Pt5CuP (P4/mmm), -1.5% biaxial strain in the (001) plane; DFT-PBEsol; mean atomic volume 14 Å³ per atom
Zr2CrMnCo2 (Cmcm), -3% biaxial strain in the (100) plane; DFT-HSE06 (remark: doubtful: it relaxed to a cell whose proportions differ from the given one's by over 8%); computed band gap 0.0 eV
C12H12Cl4AgN2 (P-1); r2SCAN+D3(BJ); mean atomic volume 11 Å³ per atom
CaMn7O12 (Im-3); DFT-r2SCAN (remark: not the ground state); reflectance (589 nm) 13.03 %; 589 nm refractive index 2.017; k at 589 nm 0.418; 193 nm refractive index 1.670; k at 193 nm 1.071